compound & symmetry & lab value & method & result \\
\hline
Ta6NbC7 & R-3m, rhombohedral & - & PET-MAD-S 1.6 (machine-learned potential) & G_Hill 137.4 GPa; VRH-averaged elastic modulus E 348.1 GPa; elastic constant C11 425.2 GPa; elastic constant C12 132.0 GPa; elastic constant C13 191.2 GPa; elastic constant C33 360.7 GPa \\
zinc-blende BeO & - & BeO (P63mc): shear modulus 165 GPa (293 K, polycrystal average from single-crystal data), Young's modulus 345 GPa & SevenNet-0+D3(BJ) (machine-learned potential) & G_Hill 143.6 GPa; VRH-averaged elastic modulus E 357.2 GPa; elastic constant C11 351.8 GPa; elastic constant C12 172.2 GPa; elastic constant C44 196.8 GPa \\